DFT results

[PBEsol] Fe2Mn (0001) surface in P-3m1, slab thickness = 9.7 Å (remark: doubtful: it includes the strain energy of another functional's geometry): specific surface energy = 2.92 J m⁻²
[r²SCAN] SnNi2LaSi (100) surface in I4mm, slab thickness = 4.3 Å: specific surface energy = 1.20 J m⁻²
[PBEsol] ZnMg5O6 (100) surface in C2/m, slab thickness = 19.0 Å: specific surface energy = 1.00 J m⁻²
[PBEsol] CoAl (11-20) surface in P-6m2, slab thickness = 4.1 Å: specific surface energy = 2.32 J m⁻²